amorphous SiO₂ with 4.1×10¹⁴ F atoms/cm², ligand transfer F* + Si(CH3)4 → CH3* + SiF(CH3)3, which hands CH3 to a top Si atom (originally bonded to 3 O and 1 F), 1.45 nm² surface cell; transition-state theory on HSE06-D3(BJ)//r²SCAN+rVV10 (remark: r2SCAN+rVV10 missed its lab check on barriers; one patch of a glass that a learned potential made); log10 k (k in s⁻¹) at 150 °C, starting from the adsorbed state -19.7; log10 k (k in s⁻¹) at 250 °C, starting from the adsorbed state -13.6; log10 k (k in s⁻¹) at 350 °C, starting from the adsorbed state -9.5
otherwise H-covered Si(110), reaction CH3* + H* → CH4(g) (recombinative desorption) at two top atoms that surface each other across a trough (Si-CH3 and Ge-H), 1.25 nm² cell; transition-state theory on r²SCAN+rVV10 (remark: this method missed its lab check on barriers); log10 of the rate constant of crossing the barrier in s⁻¹ (from the start of the path, 400 °C) -5.8; log10 of the rate constant of crossing the barrier in s⁻¹ (from the start of the path, 600 °C) -1.5; log10 of the rate constant of crossing the barrier in s⁻¹ (from the start of the path, 800 °C) 1.3; log10 of the rate constant of crossing the barrier in s⁻¹ (from the start of the path, 1000 °C) 3.1
otherwise H-covered Si(001)-2×1, reaction SiH3* → SiH* + H2(g) (elimination from an adsorbed fragment; the group's H leaves with one of its own H atoms) at the two atoms of one dimer (Si-SiH3 and Si-H), 2.36 nm² cell; transition-state theory on r²SCAN+rVV10 (remark: not checked against measurements); log10 of the rate constant in s⁻¹ at 400 °C -2.7; log10 of the rate constant in s⁻¹ at 600 °C 0.9; log10 of the rate constant in s⁻¹ at 800 °C 3.3; log10 of the rate constant in s⁻¹ at 1000 °C 4.9
otherwise clean Si(001)-2×1 with one P atom at the nearest like top-layer site not bonded to the site, reaction GeH3* → GeH2* + H* (decomposition of an adsorbed fragment; the group's H moves to a surface Si atom that is three or more bonds from its site, and its Ge atom bonds to a surface P atom that is two bonds from its site) at the two atoms of one dimer (Si-GeH3 and Si-H), 2.36 nm² surface cell; transition-state theory on r²SCAN+rVV10 (remark: this method missed its lab check on barriers; a bare dimer is flat rather than buckled in some state; a spin crossing wasn't calculated; a structure isn't fully relaxed); log10 of the rate constant in s⁻¹ at 400 °C 8.5; log10 of the rate constant in s⁻¹ at 600 °C 9.4; log10 of the rate constant in s⁻¹ at 800 °C 10.0; log10 of the rate constant in s⁻¹ at 1000 °C 10.4
otherwise clean GaN(10-10), reaction CH3* → CH2* + H* (decomposition of an adsorbed fragment; the group's H moves to a surface N atom that is three or more bonds from its site, and its C atom bonds to a surface Ga atom that is two bonds from its site) at two bonded surface atoms (Ga-CH3 and N-H), 1.32 nm² cell; transition-state theory on ωB97M-V//r²SCAN+rVV10 (remark: r2SCAN+rVV10 missed its lab check on barriers); log10 of the rate constant in s⁻¹ at 700 °C -0.1; log10 of the rate constant in s⁻¹ at 900 °C 2.1; log10 of the rate constant in s⁻¹ at 1100 °C 3.6
H-terminated Ge(001)-(2×1) except at the reaction site, reaction SiH2* → Si* + H2(g) (elimination from an adsorbed fragment; the group's H leaves with one of its own H atoms) bridging neighbouring atoms of two dimers in one row (Ge and Ge), 2.56 nm² surface cell; transition-state theory on HSE06-D3(BJ)//r²SCAN+rVV10 (remark: not checked against measurements); log10 of the rate constant in s⁻¹ at 300 °C -3.3; log10 of the rate constant in s⁻¹ at 400 °C -0.7; log10 of the rate constant in s⁻¹ at 500 °C 1.1
β-Si₃N₄(0001), surface coverage 6.0 NH₂ nm⁻² and 6.0 NH nm⁻², reaction N-H* + N-Hf(NEtMe)3* → (N)2Hf(NEtMe)2* + HNEtMe (later ligand exchange; following N-H* + Hf(NEtMe)4 → N-Hf(NEtMe)3* + HNEtMe; the grafted Hf is bonded to one NH and one NH2 of the surface), 1.50 nm² surface cell; transition-state theory on HSE06-D3(BJ)//r²SCAN+rVV10 (remark: r2SCAN+rVV10 missed its lab check on barriers); log10 of the rate constant in s⁻¹ at 100 °C 6.0; log10 of the rate constant in s⁻¹ at 200 °C 7.4; log10 of the rate constant in s⁻¹ at 300 °C 8.4; log10 of the rate constant in s⁻¹ at 400 °C 9.0
(110) surface of tungsten carrying 3.5 F per nm² on the terrace, etch step *WO + *F → WOF(g) (the W is an adatom, and takes F from the terrace), 1.13 nm² surface cell; transition-state theory on rev-vdW-DF2//r²SCAN+rVV10 (remark: not checked against measurements; a higher saddle may lie on the way; the products lie above the transition state; the saddle may be that of another motion); log10 of the rate constant for crossing the barrier (in s⁻¹) at 25 °C 6.4; log10 of the rate constant for crossing the barrier (in s⁻¹) at 250 °C 9.2; log10 of the rate constant for crossing the barrier (in s⁻¹) at 600 °C 10.7
clean Si(001)-2×1 terminated by a monolayer of Ge, reaction C (second layer) + Ge (top layer) → C (top layer) + Ge (second layer) (direct exchange between the top two layers; the two bonded atoms swap places directly, with no adatom or vacancy to help), 2.36 nm² surface cell; transition-state theory on HSE06-D3(BJ)//r²SCAN+rVV10 (remark: not checked against measurements); log10 of the rate constant in s⁻¹ at 400 °C -5.5; log10 of the rate constant in s⁻¹ at 600 °C -1.0; log10 of the rate constant in s⁻¹ at 800 °C 1.7; log10 of the rate constant in s⁻¹ at 1000 °C 3.6
H-terminated Si(001)-(2×1) except at the reaction site, reaction Si2H6(g) → SiH3* + SiH3* (dissociative adsorption; SiH3 goes to the Si atom and SiH3 to the Ga atom) at the two atoms of one dimer (bare Si and bare Ga), 2.36 nm² surface cell; transition-state theory on HSE06-D3(BJ)//r²SCAN+rVV10 (remark: r2SCAN+rVV10 missed its lab check on barriers); log10 k (s⁻¹) for barrier crossing from the adsorbed state, 800 °C 10.0; log10 k (s⁻¹) for barrier crossing from the adsorbed state, 1000 °C 10.4
H-covered Si(001)-2×1, reaction H* + H* → H2(g) (recombinative desorption) at neighbouring atoms of two dimers in one row (Si-H and Sn-H), 2.36 nm² cell; transition-state theory on RPBE//r²SCAN+rVV10 (remark: r2SCAN+rVV10 missed its lab check on barriers); log10 of the rate constant in s⁻¹ at 400 °C 3.3; log10 of the rate constant in s⁻¹ at 600 °C 5.7; log10 of the rate constant in s⁻¹ at 800 °C 7.2; log10 of the rate constant in s⁻¹ at 1000 °C 8.3
amorphous HfO2 with 6.7 OH per nm², reaction O-H* + Ti(OiPr)4 → O-Ti(OiPr)3* + iPrOH (first ligand exchange), 1.19 nm² cell; transition-state theory on rev-vdW-DF2//r²SCAN+rVV10 (remark: r2SCAN+rVV10 missed its lab check on barriers; crowded by its periodic images; one patch of a glass that a learned potential made; the products lie above the transition state); log10 k (s⁻¹) for barrier crossing from the adsorbed state, 100 °C 8.3; log10 k (s⁻¹) for barrier crossing from the adsorbed state, 200 °C 9.1; log10 k (s⁻¹) for barrier crossing from the adsorbed state, 300 °C 9.6; log10 k (s⁻¹) for barrier crossing from the adsorbed state, 400 °C 10.0